With r2SCAN + spin-orbit coupling, we obtain for spinel zinc chromite a m_orb(Cr) for M ∥ a of -0.024 μ_B and a Cr orbital moment for magnetization along the b axis of -0.024 μ_B.
Calculations on CaZn₂GaAl [I4̄m2] with r2SCAN yield an Al 3p electron count per atom (filled states) of 2.8 and an E_F-referenced center of mass of the occupied Al 3p partial DOS of -3.16 eV.
With r2SCAN, we obtain for MgAs2O4 [P42/mbc] an ab-plane hole mass of 3.2 m_0 and a hole effective mass along c of 1.3 m_0.
Calculations on Ag₅CuSe₄ [Immm] with r2SCAN yield an average partial charge on silver by Bader partitioning of 0.32 e, an average partial charge on copper by Bader partitioning of 0.56 e and an average partial charge on selenium by Bader partitioning of -0.54 e.
With r2SCAN, we obtain for TiTaNbRh [P4mm] a density of states at the Fermi energy of 0.60 per eV per atom.
Calculations on VHO [F4̄3m] with r2SCAN + spin-orbit coupling yield a spin magnetization of 0.94 T.
Calculations on NdRh₃C [Pm3̄m] with r2SCAN yield a CIELAB lightness of 78, a color coordinate a* of -6, a CIE 1976 b* coordinate of 2 and a metric chroma C*_ab of 6.
With r2SCAN+rVV10, we obtain for Rb₃PaPu₂S₆ [C2/m] a (ρλ)_max (worst transport axis) of 601 ×10⁻¹⁶ Ω m² and a spin polarisation of the current of 100 %.